First-principles data

- Y2Co2O7 [Fd-3m]: r2SCAN meta-GGA mass per unit volume 5.73 g/cm3, cohesive energy 5.79 eV per atom
- Ta4Co2C [Fd-3m]: r2SCAN meta-GGA bulk modulus B 247 GPa
- HgTiO3 [R3c]: r2SCAN+rVV10 volume 11.4 Å³ per atom
- TaAsO4 [Pca21]: r2SCAN meta-GGA formation energy from the elements -2.29 eV per atom
- Ca4NiGe3 [C2/m], (1 0 0) slab: RPBE (remark: on (100), next to Ca, Ge and Ni) RPBE energy of N2 fragments coadsorbed on neighboring sites -0.22 eV
- RaSe3S4 [P3]: r2SCAN+rVV10 formation energy from the elements -0.55 eV per atom
- Co4Cr5O19 [P-1]: r2SCAN+U+rVV10 bulk modulus B 5 GPa
- Hf14Ge3N12 [P-6m2]: r2SCAN meta-GGA mass per unit volume 12.84 g/cm3, decomposition energy ΔE_d (compound minus competing phases) 81 meV per atom, cohesive energy 7.06 eV per atom, DOS at the Fermi level 0.29 per eV per atom